We ran HSE06@PBE on Li2SrMgP2O8 (P-3) and found that its theoretical minimum direct band gap is 7.558 eV.